DFT results

## K3Mn4F12 (Im-3m)
r2SCAN+U results
absorptive part of the interband relative permittivity at 3 eV: 0.00
absorptive part of the interband relative permittivity at 5 eV: 0.00

## Ca3Hf3MoN8 (R-3m)
r²SCAN results
effective mass of electrons in the (001) plane: 0.39 m₀
m_e* along c: 0.50 m₀

## C7H8N2O (C2/c)
r2SCAN+rVV10 results
H–N nearest-neighbor distance: 1.04 angstrom
C–H nearest-neighbor distance: 1.08 angstrom
C–O nearest-neighbor distance: 1.23 angstrom
C–N nearest-neighbor distance: 1.33 angstrom

## Pb4Zn2Si3O11(SO4) (P21)
r²SCAN results
electron effective mass: 1.50 m₀